| crystal | space group | functional | result |
|---|---|---|---|
| TiWRe | Cmcm, #63 | r²SCAN+rVV10 | Wulff shape elongation 1.05; flatness of the equilibrium crystal shape 1; ⟨γ⟩_Wulff 3.661 J/m^2; formation energy of a 5 nm nanoparticle 0.082 eV per atom; sphericity of the equilibrium crystal shape 0.95 |
| Sr3GaP3 | Cmce, #64 | r²SCAN+rVV10 | Wulff shape elongation 1.22; flatness of the equilibrium crystal shape 1.04; relative area of the most exposed facet family in the Wulff construction 35 %; ⟨γ⟩_Wulff 0.68 J/m^2; formation energy of a 5 nm nanoparticle -1.038 eV per atom; sphericity of the equilibrium crystal shape 0.856 |
| MgPd2Sb | Fm-3m | r²SCAN+rVV10 | Wulff shape elongation 1; flatness of the equilibrium crystal shape 1; ⟨γ⟩_Wulff 1.028 J/m^2; formation energy of a 5 nm nanoparticle -0.453 eV per atom; sphericity of the equilibrium crystal shape 0.93 |
| Zr2O | P-31m, #162 | r²SCAN | Wulff shape elongation 1; flatness of the equilibrium crystal shape 1.04; relative area of the most exposed facet family in the Wulff construction 41 %; ⟨γ⟩_Wulff 1.779 J/m^2; formation energy of a 5 nm nanoparticle -1.761 eV per atom; sphericity of the equilibrium crystal shape 0.94 |
| Tl3Mg2F7 | I4/mmm, #139 | r²SCAN | Wulff shape elongation 1; flatness of the equilibrium crystal shape 3.62; relative area of the most exposed facet family in the Wulff construction 66 %; ⟨γ⟩_Wulff 0.21 J/m^2; formation energy of a 5 nm nanoparticle -2.841 eV per atom; sphericity of the equilibrium crystal shape 0.69 |
| Ti2Ta3Mo4 | P-3m1, #164 | r²SCAN | Wulff shape elongation 1.02; flatness of the equilibrium crystal shape 1; ⟨γ⟩_Wulff 2.66 J/m^2; formation energy of a 5 nm nanoparticle 0.224 eV per atom; sphericity of the equilibrium crystal shape 0.96 |
| Sc5As2 | C2/c, #15 | r²SCAN | Wulff shape elongation 1.07; flatness of the equilibrium crystal shape 1.03; relative area of the most exposed facet family in the Wulff construction 20 %; ⟨γ⟩_Wulff 1.16 J/m^2; formation energy of a 5 nm nanoparticle -0.718 eV per atom; sphericity of the equilibrium crystal shape 0.96 |
| Ti4Cr2Ge5 | Ibam, #72 | r²SCAN | Wulff shape elongation 1.04; flatness of the equilibrium crystal shape 1.13; relative area of the most exposed facet family in the Wulff construction 37.1 %; ⟨γ⟩_Wulff 1.48 J/m^2; formation energy of a 5 nm nanoparticle -0.314 eV per atom |
| Li6TlSn | R-3m, #166 | r²SCAN+rVV10 | Wulff shape elongation 1; flatness of the equilibrium crystal shape 1.04; ⟨γ⟩_Wulff 0.728 J/m^2; formation energy of a 5 nm nanoparticle -0.237 eV per atom; sphericity of the equilibrium crystal shape 0.97 |
| V2RuPt | Cmmm, #65 | r²SCAN | Wulff shape elongation 1; flatness of the equilibrium crystal shape 1.02; ⟨γ⟩_Wulff 2.608 J/m^2; formation energy of a 5 nm nanoparticle -0.178 eV per atom; sphericity of the equilibrium crystal shape 0.95 |
| LaIrAs | I41md | r²SCAN | Wulff shape elongation 1.15; flatness of the equilibrium crystal shape 1; relative area of the most exposed facet family in the Wulff construction 55.1 %; ⟨γ⟩_Wulff 1.05 J/m^2; formation energy of a 5 nm nanoparticle -0.982 eV per atom; sphericity of the equilibrium crystal shape 0.93 |
| ordered Hf0.5Zr0.5 | P4/mmm, #123 | r²SCAN+rVV10 | Wulff shape elongation 1.01; flatness of the equilibrium crystal shape 1; ⟨γ⟩_Wulff 1.92 J/m^2; formation energy of a 5 nm nanoparticle 0.419 eV per atom; sphericity of the equilibrium crystal shape 0.97; A({001})/A_total from the Wulff construction 12.9 % |
| BaSrLaBiO6 | P-1, #2 | r²SCAN+rVV10 | Wulff shape elongation 1.04; flatness of the equilibrium crystal shape 1.038; relative area of the most exposed facet family in the Wulff construction 15 %; ⟨γ⟩_Wulff 1.11 J/m^2; formation energy of a 5 nm nanoparticle -2.508 eV per atom; sphericity of the equilibrium crystal shape 0.94 |
| Zr4BN3 | Pm-3m, #221 | r²SCAN | Wulff shape elongation 1; flatness of the equilibrium crystal shape 1; relative area of the most exposed facet family in the Wulff construction 100 %; ⟨γ⟩_Wulff 1.56 J/m^2; formation energy of a 5 nm nanoparticle -1.482 eV per atom; sphericity of the equilibrium crystal shape 0.81 |
| Mg5Pd2 | P63/mmc, #194 | r²SCAN | Wulff shape elongation 1; flatness of the equilibrium crystal shape 1.048; relative area of the most exposed facet family in the Wulff construction 22 %; ⟨γ⟩_Wulff 1.00 J/m^2; formation energy of a 5 nm nanoparticle -0.328 eV per atom; sphericity of the equilibrium crystal shape 0.97 |
| ScHfRu2 | Fm-3m, #225 | r²SCAN | Wulff shape elongation 1; flatness of the equilibrium crystal shape 1; relative area of the most exposed facet family in the Wulff construction 47 %; ⟨γ⟩_Wulff 2.486 J/m^2; formation energy of a 5 nm nanoparticle -0.448 eV per atom; sphericity of the equilibrium crystal shape 0.97 |
| ordered ZnSe0.2S0.8 | I-4m2, #119 | r²SCAN+rVV10 | Wulff shape elongation 1; flatness of the equilibrium crystal shape 1.01; relative area of the most exposed facet family in the Wulff construction 66 %; ⟨γ⟩_Wulff 0.65 J/m^2; formation energy of a 5 nm nanoparticle -0.831 eV per atom; sphericity of the equilibrium crystal shape 0.91 |
| ZrMn2 | P63/mmc, #194 | r²SCAN | Wulff shape elongation 1.11; flatness of the equilibrium crystal shape 1; relative area of the most exposed facet family in the Wulff construction 41 %; ⟨γ⟩_Wulff 1.94 J/m^2; formation energy of a 5 nm nanoparticle 0.080 eV per atom; sphericity of the equilibrium crystal shape 0.96 |
| C15 ScIr2 | Fd-3m | r²SCAN | Wulff shape elongation 1; flatness of the equilibrium crystal shape 1; ⟨γ⟩_Wulff 2.216 J/m^2; formation energy of a 5 nm nanoparticle -0.531 eV per atom; sphericity of the equilibrium crystal shape 0.99 |
| Sr3Lu4O9 | R32, #155 | r²SCAN | Wulff shape elongation 1.049; flatness of the equilibrium crystal shape 1; ⟨γ⟩_Wulff 1.14 J/m^2; formation energy of a 5 nm nanoparticle -3.343 eV per atom; sphericity of the equilibrium crystal shape 0.93 |
| Sc2HfN3 | Immm, #71 | r²SCAN | Wulff shape elongation 1; flatness of the equilibrium crystal shape 1; ⟨γ⟩_Wulff 1.53 J/m^2; formation energy of a 5 nm nanoparticle -2.004 eV per atom; sphericity of the equilibrium crystal shape 0.81 |
| GaAsO4 (gallium arsenate) | Cmmm, #65 | r²SCAN | Wulff shape elongation 1.1; flatness of the equilibrium crystal shape 2.35; relative area of the most exposed facet family in the Wulff construction 50 %; ⟨γ⟩_Wulff 0.966 J/m^2; formation energy of a 5 nm nanoparticle -1.530 eV per atom; sphericity of the equilibrium crystal shape 0.80 |
| AgCr3O8 | C2/m, #12 | r²SCAN | Wulff shape elongation 1.1; flatness of the equilibrium crystal shape 1.65; relative area of the most exposed facet family in the Wulff construction 44 %; ⟨γ⟩_Wulff 0.51 J/m^2; formation energy of a 5 nm nanoparticle -1.693 eV per atom; sphericity of the equilibrium crystal shape 0.844 |
| MgFeIr | Imma, #74 | r²SCAN | Wulff shape elongation 1.1; flatness of the equilibrium crystal shape 1.091; relative area of the most exposed facet family in the Wulff construction 26 %; ⟨γ⟩_Wulff 1.79 J/m^2; formation energy of a 5 nm nanoparticle -0.020 eV per atom; sphericity of the equilibrium crystal shape 0.96 |